When the recoil ejection of Si from the surface of HCl-modified H-Si(111) (originally one H on each top Si, 2.6 HCl/nm² added) (kick along the outward normal to the Si atom and not to its ligands, which has 1 Si-Si and 3 Si-Cl bonds to the surface or its ligands and lies 0.82 Å below the highest atom, 1.15 nm² cell at 0 K) is calculated with RPBE on r2SCAN geometries (remark: the same calculation in r2SCAN missed its lab check on differences between elements' cohesive energies), the frozen-atom removal energy (to take neutral Si far away with every atom frozen) is 11.17 eV.

When the recoil ejection of Hf from the surface of hydroxylated monoclinic HfO2(001), with 7.6 bridging OH per nm², then modified (OH replaced by F: 5.7 per nm²) (Hf launched straight out along the surface normal, 4×Hf-O + 2×Hf-F bonds, 1.16 Å under the highest atom, A = 1.06 nm², T = 0 K) is calculated with RPBE on r2SCAN geometries (remark: not checked against measurements), the frozen-atom removal energy (to take neutral Hf far away with every atom frozen) is 22.89 eV.

When the recoil ejection of AlCl from the surface of initially bare Al(100), then modified (added Cl: 3.1 per nm²) (kick along the outward normal to the group fragment of 1 Al and 1 Cl as a whole with ligands that it shared with its neighbours, which has 6 Al-Al and 1 Cl-Al bonds to the surface and whose Al lies 3.98 Å below the highest atom, 1.27 nm² cell at 0 K) is calculated with DFT-r2SCAN (remark: this method missed its lab check on differences between elements' cohesive energies), the frozen-atom removal energy (to take neutral fragment of 1 Al and 1 Cl far away with every atom frozen) is 3.31 eV.